First-principles data

compound	system	theory	remark	bare-surface work function Φ_0 [eV]
pristine (100) facet of Cu	ordered monolayer of the thiol C7H8S (R-SH → RS* + ½ H2, R = benzyl), packing density 5.26 molecules/nm², 2 per supercell	r2SCAN+rVV10 on rev-vdW-DF2 geometries	not checked against measurements	4.66
pristine (111) facet of Ir	ordered monolayer of the phosphonic acid C12H11O3P (R-PO(OH)2 → RPO3H* + ½ H2, R = biphenyl-4-yl), packing density 4.49 molecules/nm², 2 per supercell	rev-vdW-DF2	not checked against measurements	5.79
pristine (110) facet of Ta	ordered monolayer of the phosphonic acid C11H25O4P (R-PO(OH)2 → RPO3H* + ½ H2, R = 11-hydroxyundecyl), packing density 3.72 molecules/nm², 2 per supercell	optB88-vdW on rev-vdW-DF2 geometries	not checked against measurements; noisy by about 0.05 eV	4.98
pristine Ta-terminated θ-TaN (0001) surface	ordered monolayer of the phosphonic acid C10H6F17O3P (R-PO(OH)2 → RPO3H* + ½ H2, R = 1H,1H,2H,2H-perfluorodecyl), packing density 3.84 molecules/nm², 2 per supercell	optB88-vdW on rev-vdW-DF2 geometries	not checked against measurements; noisy by about 0.05 eV	5.26
pristine (111) facet of Al	ordered monolayer of the carboxylic acid C13H23F3O2 (R-COOH → RCOO* + ½ H2, R = 12,12,12-trifluorododecyl), packing density 4.15 molecules/nm², 2 per supercell	optB88-vdW on rev-vdW-DF2 geometries	not checked against measurements; noisy by about 0.05 eV	4.21
pristine TiC(100)	ordered monolayer of the phosphonic acid C4H11O3P (R-PO(OH)2 → RPO3H* + ½ H2, R = butyl), packing density 3.06 molecules/nm², 2 per supercell	optB88-vdW on rev-vdW-DF2 geometries	not checked against measurements; noisy by about 0.05 eV	4.70
pristine RuO2(110)	ordered monolayer of the amine C12H27N (R-NH2 → RNH2*, R = dodecyl), packing density 3.4 molecules/nm², 2 per supercell	optB88-vdW on rev-vdW-DF2 geometries	not checked against measurements; r2SCAN+rVV10's magnetism here may be an artefact; noisy by about 0.05 eV	5.76
pristine (110) facet of W	ordered monolayer of the phosphonic acid C11H26NO3P (R-PO(OH)2 → RPO3H* + ½ H2, R = 11-aminoundecyl), packing density 4.72 molecules/nm², 1 per supercell	optB88-vdW on rev-vdW-DF2 geometries	not checked against measurements; noisy by about 0.05 eV	5.07
pristine (111) facet of Au	ordered monolayer of the phosphonic acid C2H7O3P (R-PO(OH)2 → RPO3H* + ½ H2, R = ethyl), packing density 3.43 molecules/nm², 1 per supercell	optB88-vdW on rev-vdW-DF2 geometries	not checked against measurements; noisy by about 0.05 eV; without the herringbone reconstruction	5.47
pristine (110) facet of Mo	ordered monolayer of the carboxylic acid C7H5F9O2 (R-COOH → RCOO* + ½ H2, R = 1H,1H,2H,2H-perfluorohexyl), packing density 2.38 molecules/nm², 1 per supercell	optB88-vdW on rev-vdW-DF2 geometries	not checked against measurements; noisy by about 0.05 eV	4.85
bare β-Mo2N(001)	ordered monolayer of the thiol C4H10S (R-SH → RS* + ½ H2, R = butyl), 5.54 molecules per nm², 1 per cell	optB88-vdW on rev-vdW-DF2 geometries	not checked against measurements; r2SCAN+rVV10's magnetism here may be an artefact; noisy by about 0.05 eV	4.15
pristine RuAl(110)	ordered monolayer of the amine C4H11N (R-NH2 → RNH2*, R = butyl), packing density 3.19 molecules/nm², 2 per supercell	optB88-vdW on rev-vdW-DF2 geometries	not checked against measurements; r2SCAN+rVV10's magnetism here may be an artefact; noisy by about 0.05 eV	4.92